Calculated properties

## V_O at the 180° (100) DW in polar o-phase Hf0.5Zr0.5O2 (Pca2_1), tetragonal pattern maintained, in-register polar layers, cation planes alternating along the c axis, defect charge 0, position (0.25, 0.75, 0.25) in nonpolar parent coordinates, O site with CN = 3, DW area per defect 51 Å²
r2SCAN on r2SCAN+rVV10 geometries results
remark: not checked against measurements
absolute value of the defect energy difference between the two domains: 0.021 eV

## Al in place of Hf at the head-to-tail 90° domain wall on (011) in polar orthorhombic (Pca21) HfO2, a twin that exchanges b and c, by the operation (a,c,b), charge -1, defect at (0.5, 0.5, 0) of the non-polar parent's cell, one defect per 74 Å² of wall
LDA on r2SCAN+rVV10 geometries results
remark: not checked against measurements; the two domains differ here, though by symmetry they shouldn't; the periodic cell distorts the wall's potential step; uncorrected for its images' field, which can attract the wall
absolute value of the defect energy difference between the two domains: 0.023 eV

## La in place of Hf paired with a vacancy of O at the 180° domain wall on (100) in polar orthorhombic (Pca21) Hf0.5Zr0.5O2, with the tetragonal pattern reversed and the polar layers in register, cations ordered in planes that alternate along c, charge +1, defect at (0, 0, 0) and (0.25, -0.25, -0.25) of the non-polar parent's cell, 3-fold O site, one defect per 51 Å² of wall
PBEsol on r2SCAN+rVV10 geometries results
remark: not checked against measurements; the defect partly reverses its neighbours; the defect changes its form as the wall passes; uncorrected for its images' field, which can attract the wall
absolute value of the defect energy difference between the two domains: 0.185 eV